Simulation summary

| compound | system | method | remark | distance between the attacked B and the leaving N [Å] | B–Br_mol distance at the attacked B [Å] | distance d(Br–H) between the molecule's Br and the H being transferred [Å] | r(leaving N···transferred H) [Å] |
|---|---|---|---|---|---|---|---|
| amorphous Si28B24N54C8H10 cell representing SiBCN with 8 at.% H | reaction B-N + HBr → B-Br + H-N of one molecule with one B-N bond, at one 1.46 Å bond picked for a low transition state, with the attacked B bonded to 2 N and 1 C, and the leaving N to 1 B and 2 Si at angles of 109° and 114° to the bond, in the product | r2SCAN+rVV10 | the glass is a bond-switching model; the molecule falls apart with no barrier; the attacked bond doesn't fully break | 1.63 | 2.20 | 2.57 | 1.03 |